DFT results

Task: estimate the PBE result for a sheet of Janus PtSSe [P3m1] (3 layers) (remark: doubtful).
Answer: electronic DOS in a window of about ±0.2 eV centered on the Fermi energy 0.129 states/eV per atom

Q: What does LDA (VWN) give for a 2D form of titanium disulfide [P3̄m1, #164] (5-layer-thick film)?
A: The electronic DOS in a window of about ±0.2 eV centered on the Fermi energy is 0.199 states/eV per atom.

Task: estimate the LDA result for CoNiAsI [P3m1, #156].
Answer: electronic DOS in a window of about ±0.2 eV centered on the Fermi energy 0.862 states/eV per atom and avg. Fermi velocity vF 3.102 10⁵ m/s

Task: estimate the BLYP result for Ni2GeSi [Pmc21].
Answer: electronic DOS in a window of about ±0.2 eV centered on the Fermi energy 0.278 states/eV per atom

Q: What does BLYP give for a (112̄0)-oriented surface of 2H-silver (7.2 Å thick)?
A: The electronic DOS in a window of about ±0.2 eV centered on the Fermi energy is 0.279 states/eV per atom.

Task: estimate the r2SCAN+SOC result for a (112̄0)-oriented surface of TaW₂N₃ [P6̄m2, #187] (4.4 Å thick).
Answer: electronic DOS in a window of about ±0.2 eV centered on the Fermi energy 0.636 states/eV per atom

Q: What does rSCAN give for a 2D form of BiTaS₂Se₂ [Cm, #8] (2-layer-thick film) (remark: doubtful)?
A: The electronic DOS in a window of about ±0.2 eV centered on the Fermi energy is 0.205 states/eV per atom.

Task: estimate the PBEsol result for a (110)-oriented slab of AgSc (thickness t ≈ 7 Å).
Answer: electronic DOS in a window of about ±0.2 eV centered on the Fermi energy 1.221 states/eV per atom

Q: What does r2SCAN give for TaW [Cmme]?
A: The electronic DOS in a window of about ±0.2 eV centered on the Fermi energy is 0.687 states/eV per atom and the avg. Fermi velocity vF is 5.995 10⁵ m/s.

Q: What does revPBE give for a (101)-oriented surface of dicobalt boride [I4/mcm, #140] (8.1 Å thick)?
A: The electronic DOS in a window of about ±0.2 eV centered on the Fermi energy is 1.169 states/eV per atom, the spin polarisation of the electronic states near the Fermi level is -57.87 % and the largest local magnetic moment (spin contribution) is 1.322 μ_B.

Q: What does LDA give for a (110)-oriented surface of NiCuAl [F4̄3m, #216] (3.9 Å thick)?
A: The electronic DOS in a window of about ±0.2 eV centered on the Fermi energy is 0.447 states/eV per atom.

Q: What does r2SCAN give for the (10-10) surface of TaMoN2 [P-3m1] (5.0 Å film) (remark: doubtful)?
A: The electronic DOS in a window of about ±0.2 eV centered on the Fermi energy is 0.302 states/eV per atom.

Task: estimate the LDA result for a (0001)-oriented slab of Mg₃Sn (roughly 10 Å in thickness, outermost Mg sites occupied by In) (remark: doubtful).
Answer: electronic DOS in a window of about ±0.2 eV centered on the Fermi energy 0.484 states/eV per atom

Task: estimate the PBEsol result for a (0001)-oriented slab of tellurium (roughly 14 Å in thickness, outermost Te sites occupied by S).
Answer: electronic DOS in a window of about ±0.2 eV centered on the Fermi energy 0.295 states/eV per atom

Task: estimate the PBEsol result for a (001)-oriented surface of NaCl-type hafnium carbide (13.9 Å thick).
Answer: electronic DOS in a window of about ±0.2 eV centered on the Fermi energy 0.148 states/eV per atom

Task: estimate the RPBE result for a (010)-oriented surface of Ta₆CN₅ [Amm2, #38] (9.1 Å thick).
Answer: electronic DOS in a window of about ±0.2 eV centered on the Fermi energy 0.464 states/eV per atom

Q: What does PBEsol give for the (11-20) surface of PtAu [P-6m2] (9.7 Å film) (remark: doubtful)?
A: The electronic DOS in a window of about ±0.2 eV centered on the Fermi energy is 0.664 states/eV per atom.

Task: estimate the r2SCAN result for WC-type niobium nitride [P6̄m2, #187].
Answer: electronic DOS in a window of about ±0.2 eV centered on the Fermi energy 0.085 states/eV per atom

Q: What does LDA give for a (001)-oriented slab of chromium monoboride (roughly 7 Å in thickness, outermost Cr sites occupied by W) (remark: doubtful)?
A: The electronic DOS in a window of about ±0.2 eV centered on the Fermi energy is 0.807 states/eV per atom.

Task: estimate the LDA result for 1T-tantalum disulfide.
Answer: electronic DOS in a window of about ±0.2 eV centered on the Fermi energy 0.527 states/eV per atom and avg. Fermi velocity vF 5.070 10⁵ m/s

Q: What does revPBE give for a (001)-oriented surface of W₄GaS₈ [F4̄3m, #216] (4.9 Å thick)?
A: The electronic DOS in a window of about ±0.2 eV centered on the Fermi energy is 0.383 states/eV per atom.

Task: estimate the r2SCAN result for TaMo₃N₄ [P3̄m1, #164].
Answer: electronic DOS in a window of about ±0.2 eV centered on the Fermi energy 0.338 states/eV per atom

Q: What does PBE give for the (111) surface of L12 Ni3Mn [Pm-3m] (8.1 Å film)?
A: The electronic DOS in a window of about ±0.2 eV centered on the Fermi energy is 1.124 states/eV per atom, the spin polarisation of the electronic states near the Fermi level is -17.47 % and the largest local magnetic moment (spin contribution) is 3.534 μ_B.

Q: What does PBE give for a (100)-oriented surface of W₃Mo₂ [C2/m, #12] (7.0 Å thick)?
A: The electronic DOS in a window of about ±0.2 eV centered on the Fermi energy is 0.872 states/eV per atom.

Q: What does LDA give for a (101̄0)-oriented surface of NbSiC₂ [P6₃mc, #186] (8.3 Å thick)?
A: The electronic DOS in a window of about ±0.2 eV centered on the Fermi energy is 0.338 states/eV per atom.

Q: What does WC give for the (11-20) surface of TaVC [P3m1] (7.5 Å film)?
A: The electronic DOS in a window of about ±0.2 eV centered on the Fermi energy is 0.759 states/eV per atom.

Task: estimate the PBE result for Mg₂Sb₃ [P3̄m1, #164].
Answer: electronic DOS in a window of about ±0.2 eV centered on the Fermi energy 0.342 states/eV per atom

Task: estimate the PBE result for MoCrSiGe [P2₁, #4] (remark: doubtful).
Answer: electronic DOS in a window of about ±0.2 eV centered on the Fermi energy 0.732 states/eV per atom

Task: estimate the PBE result for a (001)-oriented surface of epsilon-Ag₃Sn (5.3 Å thick).
Answer: electronic DOS in a window of about ±0.2 eV centered on the Fermi energy 0.393 states/eV per atom

Q: What does LDA give for a (100)-oriented surface of Ni₂AlBi [Pmn2₁, #31] (7.9 Å thick)?
A: The electronic DOS in a window of about ±0.2 eV centered on the Fermi energy is 0.536 states/eV per atom.

Task: estimate the LDA result for a (010)-oriented surface of IrPtGeSi [Pmc2₁, #26] (12.2 Å thick).
Answer: electronic DOS in a window of about ±0.2 eV centered on the Fermi energy 0.214 states/eV per atom

Q: What does LDA give for SnGe3 [P3m1]?
A: The electronic DOS in a window of about ±0.2 eV centered on the Fermi energy is 0.068 states/eV per atom.